{"compound": "ZrRhCuSn", "space_group": "F-43m", "method": "GGA-PBEsol", "DOS within ~0.2 eV of EF [states/eV per atom]": 0.311, "⟨vF⟩ [10⁵ m/s]": 2.572, "Hill-averaged shear modulus GH [GPa]": 29.48, "E_Hill [GPa]": 83.47, "elastic stiffness coefficient c11 [GPa]": 174.2, "elastic stiffness coefficient c12 [GPa]": 160.0}
{"compound": "TaRuIrCu", "space_group": "Pmmm", "method": "DFT-LDA", "DOS within ~0.2 eV of EF [states/eV per atom]": 0.903, "⟨vF⟩ [10⁵ m/s]": 2.799}
{"compound": "ZrRu4Si3", "space_group": "P4/mmm", "method": "GGA-PBEsol", "DOS within ~0.2 eV of EF [states/eV per atom]": 0.228, "Hill-averaged shear modulus GH [GPa]": 99.73, "E_Hill [GPa]": 264.8, "elastic stiffness coefficient c11 [GPa]": 395.8, "elastic stiffness coefficient c12 [GPa]": 198.4, "elastic stiffness coefficient c13 [GPa]": 180.7}
{"compound": "SrPtP", "space_group": "P-6m2", "method": "LDA+SOC", "DOS within ~0.2 eV of EF [states/eV per atom]": 0.486, "⟨vF⟩ [10⁵ m/s]": 5.690}
{"compound": "V2Fe", "space_group": "P-3m1", "system": "at 2.5 GPa", "method": "HISS", "DOS within ~0.2 eV of EF [states/eV per atom]": 0.221}
{"compound": "1T-TaSe2", "space_group": "P-3m1", "system": "+1% uniaxial strain along [1-100]", "method": "DFT-LDA", "DOS within ~0.2 eV of EF [states/eV per atom]": 0.479, "⟨vF⟩ [10⁵ m/s]": 5.811, "total energy per atom referenced to zero strain [meV per atom]": 0.868, "axial stress under uniaxial loading (tensile positive) [GPa]": 1.410}
{"compound": "AuCu2AsTe4", "space_group": "I-42m", "system": "on the lattice of AgCu2AsTe4", "method": "GGA-PBEsol", "DOS within ~0.2 eV of EF [states/eV per atom]": 0.359}
{"compound": "CuAg", "space_group": "P-6m2", "system": "same cell size and shape as PdAg", "method": "MS2", "DOS within ~0.2 eV of EF [states/eV per atom]": 0.324, "⟨vF⟩ [10⁵ m/s]": 11.11}
{"compound": "HfAl5", "space_group": "Cmmm", "method": "LAK", "DOS within ~0.2 eV of EF [states/eV per atom]": 0.514}
{"compound": "MgYSn2", "space_group": "P4/mmm", "method": "SCAN", "DOS within ~0.2 eV of EF [states/eV per atom]": 0.436, "⟨vF⟩ [10⁵ m/s]": 7.561}
{"compound": "NaCl-type SnAs", "system": "at 4 GPa", "method": "SCAN", "DOS within ~0.2 eV of EF [states/eV per atom]": 0.281, "⟨vF⟩ [10⁵ m/s]": 16.45}
{"compound": "Mg3Rh2Ir", "space_group": "Cmmm", "method": "DFT-LDA", "DOS within ~0.2 eV of EF [states/eV per atom]": 0.754}
{"compound": "Pd3In", "space_group": "P63/mmc", "method": "HSEsol+SOC", "DOS within ~0.2 eV of EF [states/eV per atom]": 0.304}
{"compound": "Rh3PtAl4", "space_group": "Pmmm", "method": "r²SCAN+D3(BJ)+SOC", "DOS within ~0.2 eV of EF [states/eV per atom]": 0.254}
{"compound": "rock-salt HfC", "space_group": "Fm-3m", "system": "+3% biaxial strain in the (111) plane, other dimensions held", "method": "GW (G₀W₀@PBE)", "DOS within ~0.2 eV of EF [states/eV per atom]": 0.130}
{"compound": "BaCdIn3", "space_group": "I-4m2", "system": "uniaxially strained by +1% along [100]", "method": "r²SCAN+SOC", "DOS within ~0.2 eV of EF [states/eV per atom]": 0.324}
{"compound": "CoCuSn8", "space_group": "C222", "system": "same cell size and shape as CuPtSn8", "method": "GGA-PBEsol", "DOS within ~0.2 eV of EF [states/eV per atom]": 0.400}
{"compound": "RuCu3", "space_group": "Pmmm", "system": "same cell size and shape as RuIr3", "method": "r²SCAN", "DOS within ~0.2 eV of EF [states/eV per atom]": 0.910, "⟨vF⟩ [10⁵ m/s]": 3.213, "isotropically averaged Drude plasma energy [eV]": 4.878, "mean ρ0 × λ over crystal directions [10⁻¹⁶ Ω m²]": 8.800}
{"compound": "Ag2ZnSn", "space_group": "Cmmm", "method": "PBEsol+SOC", "DOS within ~0.2 eV of EF [states/eV per atom]": 0.318}
{"compound": "A15 Mo3Sn", "system": "-1.6% (110) biaxial strain", "method": "r²SCAN+SOC", "DOS within ~0.2 eV of EF [states/eV per atom]": 0.556, "total energy per atom referenced to zero strain [meV per atom]": 10.87, "half-trace of the in-plane stress tensor (compression negative) [GPa]": -6.705}
{"compound": "Nb2TiMo", "space_group": "F-43m", "system": "on the lattice of Nb2WMo", "method": "HSE", "DOS within ~0.2 eV of EF [states/eV per atom]": 1.139, "⟨vF⟩ [10⁵ m/s]": 5.943}
{"compound": "Ta2Ti2Ru", "space_group": "I4/mmm", "method": "DFT-LDA", "DOS within ~0.2 eV of EF [states/eV per atom]": 1.279}
{"compound": "Ta2VGeSi5", "space_group": "C2", "method": "rVV10", "DOS within ~0.2 eV of EF [states/eV per atom]": 0.415}
{"compound": "D019 YMg3", "method": "HSE", "DOS within ~0.2 eV of EF [states/eV per atom]": 0.637}
{"compound": "WFe2Ni", "space_group": "P4/mmm", "system": "at 2.5 GPa", "method": "SCAN", "DOS within ~0.2 eV of EF [states/eV per atom]": 0.473, "⟨vF⟩ [10⁵ m/s]": 3.920, "spin polarization near the Fermi level [%]": -53.50, "largest on-site spin moment [μB]": 1.642}
{"compound": "Ba2RuZnO6", "space_group": "Fm-3m", "system": "uniaxially strained by +1% along [111]", "method": "GGA-PBEsol", "remark": "not the ground state", "DOS within ~0.2 eV of EF [states/eV per atom]": 0.518, "spin polarization near the Fermi level [%]": 87.16, "largest on-site spin moment [μB]": 1.026, "total energy per atom referenced to zero strain [meV per atom]": 0.776, "axial stress under uniaxial loading (tensile positive) [GPa]": 1.928}
{"compound": "Rb2In2PbSn", "space_group": "P4mm", "method": "DFT-LDA", "remark": "doubtful", "DOS within ~0.2 eV of EF [states/eV per atom]": 0.188}
{"compound": "Ga2Al2N3P", "space_group": "P3m1", "system": "at 5 GPa", "method": "r²SCAN-L", "DOS within ~0.2 eV of EF [states/eV per atom]": 0.053}
{"compound": "RhCuTe4", "space_group": "P2/m", "system": "at 8 GPa", "method": "r²SCAN+SOC", "DOS within ~0.2 eV of EF [states/eV per atom]": 0.418}
{"compound": "Co2HfSi2", "space_group": "I4/mmm", "system": "-0.75% (100) biaxial strain", "method": "GGA-PBEsol", "DOS within ~0.2 eV of EF [states/eV per atom]": 0.513, "total energy per atom referenced to zero strain [meV per atom]": 1.735, "half-trace of the in-plane stress tensor (compression negative) [GPa]": -2.808}
{"compound": "PrRuSi", "space_group": "P4/nmm", "method": "GGA-PBEsol", "remark": "doubtful: a missing or small moment may come from starting with too little spin, or none", "DOS within ~0.2 eV of EF [states/eV per atom]": 5.109}
{"compound": "AlB", "space_group": "R-3m", "method": "r²SCAN+rVV10", "DOS within ~0.2 eV of EF [states/eV per atom]": 0.182, "⟨vF⟩ [10⁵ m/s]": 13.78, "isotropically averaged Drude plasma energy [eV]": 9.833, "intraband plasma energy for polarisation parallel to the basal plane [eV]": 9.943, "Drude ħω_p (c-axis component) [eV]": 9.611, "mean ρ0 × λ over crystal directions [10⁻¹⁶ Ω m²]": 7.702}